DFT results

formula & symmetry & case & theory & remark & result \\
\hline
zincblende GeSi & - & Co$_{\mathrm{i}}$ & DFT-r2SCAN & - & Bader charge of the Co atom in charge state +1 0.29 e; Bader charge of the Co atom in charge state 0 0.06 e; Bader charge of the Co atom in charge state -1 -0.26 e \\
zincblende gallium phosphide & F$\bar{4}$3m & Co$_{\mathrm{i}}$ & DFT-r2SCAN & - & Bader charge of the Co atom in charge state +1 0.47 e; Bader charge of the Co atom in charge state 0 0.14 e; Bader charge of the Co atom in charge state -1 -0.03 e \\
CoCl$_{2}$(10$\bar{1}$4) & - & top Co atom (originally bonded to 5 Cl) carrying 1 THF, surface area of 1.49 nm² per cell & r2SCAN+rVV10 & - & Co Bader charge 1.27 e; Q$_{Bader}$(ligands, total) 0.08 e; outward movement of the Co atom 0.30 angstrom; minimum Co-surface bond length 2.40 angstrom; residual coordination number of the Co atom to the surface 5 \\
Co(0001) + adatom & - & added Co atom (originally bonded to 3 Co) carrying 3 PF3, surface area of 1.31 nm² per cell & r2SCAN+rVV10 & a state may be metastable & Co Bader charge -0.10 e; Q$_{Bader}$(ligands, total) -0.33 e; outward movement of the Co atom 0.34 angstrom; minimum Co-surface bond length 2.40 angstrom; residual coordination number of the Co atom to the surface 3 \\
4H-silicon carbide & - & Co$_{\mathrm{i}}$ & DFT-r2SCAN & - & Bader charge of the Co atom in charge state +3 0.50 e; Bader charge of the Co atom in charge state +2 0.40 e; Bader charge of the Co atom in charge state +1 0.30 e; Bader charge of the Co atom in charge state 0 -0.09 e; Bader charge of the Co atom in charge state -1 -0.39 e \\
3R-MoS2 & R3m & interstitial Co & r2SCAN+rVV10 & - & Bader charge of the Co atom in charge state +1 0.76 e; Bader charge of the Co atom in charge state 0 0.54 e; Bader charge of the Co atom in charge state -1 0.43 e \\
alpha-SnO & P4/nmm & Co on Sn's site & r2SCAN+rVV10 & - & Bader charge of the Co atom in charge state 0 1.22 e \\
GaAl$_{7}$N$_{8}$ & Cm & Co$_{\mathrm{Ga}}$, atomically ordered alloy & DFT-r2SCAN & - & Bader charge of the Co atom in charge state +2 1.32 e; Bader charge of the Co atom in charge state 0 1.34 e; Bader charge of the Co atom in charge state -1 1.07 e \\
HfZrO4 & Cmmm & Co on Zr's site & DFT-r2SCAN & this charge state isn't settled & Bader charge of the Co atom in charge state +3 1.85 e; Bader charge of the Co atom in charge state -1 1.76 e \\
zinc telluride (ZnTe) & F$\bar{4}$3m & Co$_{\mathrm{i}}$ & r2SCAN+rVV10 & this charge state isn't settled & Bader charge of the Co atom in charge state -1 -0.15 e \\
wurtzite cadmium selenide & P6$_{3}$mc & Co$_{\mathrm{i}}$ & r2SCAN+rVV10 & - & Bader charge of the Co atom in charge state +2 0.76 e; Bader charge of the Co atom in charge state +1 0.48 e \\
monoclinic ZrO2 & P21/c & interstitial Co & DFT-r2SCAN & this charge state isn't settled & Bader charge of the Co atom in charge state +1 0.82 e \\
anatase titanium dioxide & - & Co$_{\mathrm{i}}$ & DFT-r2SCAN & - & Bader charge of the Co atom in charge state +3 1.49 e; Bader charge of the Co atom in charge state +2 1.32 e; Bader charge of the Co atom in charge state +1 1.04 e \\
Co_Se in free-standing monolayer 2H-MoSe$_{2}$ & - & - & DFT-HSE06 & such sites, shapes and spins missed their lab check & Bader charge of Co for the defect in charge state -1 0.25 e \\
o-hafnium oxide & Pca2$_{1}$ & Co$_{\mathrm{i}}$ & DFT-r2SCAN & - & Bader charge of the Co atom in charge state +3 1.35 e; Bader charge of the Co atom in charge state +1 0.79 e; Bader charge of the Co atom in charge state 0 0.42 e; Bader charge of the Co atom in charge state -1 0.04 e \\
MgAl2O4 spinel & Fd-3m & Co on Mg's site & DFT-r2SCAN & - & Bader charge of the Co atom in charge state +2 1.78 e; Bader charge of the Co atom in charge state +1 1.65 e; Bader charge of the Co atom in charge state 0 1.32 e; Bader charge of the Co atom in charge state -1 0.75 e \\
GeSi$_{3}$ & P$\bar{4}$m2 & Co$_{\mathrm{i}}$, atomically ordered alloy & DFT-r2SCAN & may be far off, from a poor partition & Bader charge of the Co atom in charge state +1 0.30 e; Bader charge of the Co atom in charge state 0 0.10 e \\